DFT results

## regular O atom near the a-SiO2/a-InGaZnO4 interface (model 2), 0.4 Å into the amorphous SiO2 from interface 1, total charge +1, reaction: O-H → H on another O, sought towards the channel's middle
HSE06 results
remark: one path at one site in one model; not checked against measurements
forward activation energy: 0.21 eV
reverse energy barrier: 0.23 eV
ΔE = E_final − E_initial: -0.02 eV

## Si DB (back bonds: 2 Ge, 1 O) near the HfO2/SiO2/Si0.75Ge0.25(001) interface (Si0.75Ge0.25 pseudomorphic to Si), 0.4 Å into the Si0.75Ge0.25 from interface 4, the lower (001) face of Si0.75Ge0.25 against SiO2, total charge 0, reaction: Si-F + H2O → Si-OH + HF
RPBE results
remark: one path at one site in one model; not checked against measurements
forward activation energy: 2.40 eV
reverse energy barrier: 0.43 eV
ΔE = E_final − E_initial: 1.97 eV

## a regular Si-N bond near the interface of Si2N2O on Si(001), 2.2 Å into the amorphous Si2N2O from interface 1, total charge 0, reaction: Si-N + HF → Si-F + H-N
r²SCAN results
remark: one path at one site in one model; the bonds that change differ from those named; may include a change elsewhere in the stack; more than one step, with one saddle converged; not checked against measurements
forward activation energy: 0.52 eV
reverse energy barrier: 2.36 eV

## Si dangling bond back-bonded to three Si atoms near the Al2O3/Si(001) interface, 0.5 Å into the Si from interface 2, the lower (001) face of Si against Al2O3, total charge 0, reaction: Si• + H2O → Si-OH + H
HSE06 results
remark: one path at one site in one model; the released atom ends up bonded, not free; an end point may not be fully relaxed; the path dips below its start; not checked against measurements
forward activation energy: 0.91 eV

## C dangling bond (backed by three Si, a C adatom over a second-layer C) near the interface of nitrided SiO2 on the polar faces of 4H-SiC, 0.5 Å into the amorphous SiO2 from interface 1, the Si face, (0001), of 4H-SiC against nitrided SiO2, total charge 0, reaction: C• + H2 → C-H + H
r2SCAN+rVV10 results
remark: one path at one site in one model; the same calculation in HSE06 missed its lab check
forward activation energy: 0.34 eV
reverse energy barrier: 0.31 eV
ΔE = E_final − E_initial: 0.02 eV

## near-interface As-Ga3 dangling bond for HfO2 on GaAs(110), 1.2 Å into the GaAs from interface 2, the lower (110) face of GaAs against HfO2, total charge +1, reaction: As-H + H in a bond of the channel → bare As + H2
r²SCAN results
remark: one path at one site in one model; the bonds that change differ from those named; the H2 is bound to the site; a lower spin state wasn't relaxed; not checked against measurements
forward activation energy: 1.67 eV

## threefold-coordinated Si atom bonded to two Si and one O, close to the interface of Hf0.5Zr0.5O2/SiO2 on Si(001), 0.6 Å into the Si from interface 1, the upper (001) face of Si against SiO2, total charge 0, reaction: Si• + H2 → Si-H + H
RPBE results
remark: one path at one site in one model; the released atom ends up bonded, not free; the same calculation in HSE06 missed its lab check
forward activation energy: 0.79 eV
reverse energy barrier: 0.57 eV
ΔE = E_final − E_initial: 0.22 eV

## near-interface regular Si-Si bond in SiO2 on Si(001), 0.2 Å into the amorphous SiO2 from interface 2, total charge 0, reaction: Si-Si + HF → Si-F + H-Si
HSE06 results
remark: one path at one site in one model; more than one step, with one saddle converged; not checked against measurements
forward activation energy: 1.01 eV
reverse energy barrier: 2.16 eV

## near-interface dangling-bond defect on a Si atom bonded to two other Si atoms and one O, in La-doped HfO2/SiO2 on (001) silicon, 0.4 Å into the Si from interface 4, the lower (001) face of Si against SiO2, total charge 0, reaction: Si• + H2 → Si-H + H
HISS results
remark: one path at one site in one model; the released atom ends up bonded, not free; the same calculation in HSE06 missed its lab check
forward activation energy: 1.04 eV
reverse energy barrier: 1.73 eV
ΔE = E_final − E_initial: -0.69 eV

## a Si dangling bond (backed by three O) near the interface of SiO2 on Si0.5Ge0.5(001) strained to Si, 3.6 Å into the amorphous SiO2 from interface 2, total charge 0, reaction: Si• + H2O → Si-OH + H
RPBE results
remark: one path at one site in one model; an end point may not be fully relaxed; the path dips below its start; not checked against measurements
forward activation energy: 0.64 eV
ΔE = E_final − E_initial: 0.01 eV

## near-interface Si dangling bond with three O back-bonds at SiO2/Si-strained Si0.75Ge0.25(001), 3.6 Å into the amorphous SiO2 from interface 2, total charge 0, reaction: Si-F + H2O → Si-OH + HF
r²SCAN results
remark: one path at one site in one model; not checked against measurements
forward activation energy: 1.28 eV

## N3≡Ga• dangling bond near the SiO2/Al0.25Ga0.75N polar-face interfaces, 0.6 Å into the Al0.25Ga0.75N from interface 1, the metal face, (0001), of Al0.25Ga0.75N against SiO2, total charge 0, reaction: Ga• + HF → Ga-F + H
LC-ωPBE results
remark: one path at one site in one model; the released atom ends up bonded, not free; an end point may not be fully relaxed; the start is hardly a minimum; more than one step, with one saddle converged; no saddle lies above both ends; not checked against measurements
forward activation energy: 0.00 eV

## an O vacancy near the interface of amorphous HfO2 on amorphous SiO2, 1.5 Å into the amorphous SiO2 from interface 1, total charge +2, reaction: H in the O vacancy + H on a nearby anion → the vacancy + H2
r²SCAN results
remark: one path at one site in one model; more than one step, with one saddle converged; the reactants have a lower arrangement; not checked against measurements
forward activation energy: 1.12 eV

## regular Si-N bond near the interface of Si3N4 on the polar faces of GaN, 1.1 Å into the amorphous Si3N4 from interface 2, the N face, (000-1), of GaN against Si3N4, total charge 0, reaction: Si-N + H2 → Si-H + H-N
RPBE results
remark: one path at one site in one model; the bonds that change differ from those named; not checked against measurements
forward activation energy: 2.54 eV
reverse energy barrier: 2.12 eV
ΔE = E_final − E_initial: 0.42 eV

## silicon dangling bond with two N neighbors and one O neighbor, near the interface between Si(001) and Si4O5N2, 1.9 Å into the amorphous Si4O5N2 from interface 1, total charge +1, reaction: Si-H + H on an anion → bare Si + H2
r²SCAN results
remark: one path at one site in one model; the bonds that change differ from those named; the reactants have a lower arrangement; not checked against measurements
forward activation energy: 0.86 eV
ΔE = E_final − E_initial: -0.11 eV

## regular In–O bond near the interface between amorphous In3GaZn2O8 and amorphous HfO2 on top of it, 2.3 Å into the amorphous In3GaZn2O8 from interface 1, total charge 0, reaction: In-O + H2 → In-H + H-O
r²SCAN results
remark: one path at one site in one model; the bonds that change differ from those named; not checked against measurements
forward activation energy: 1.08 eV
reverse energy barrier: 0.39 eV
ΔE = E_final − E_initial: 0.69 eV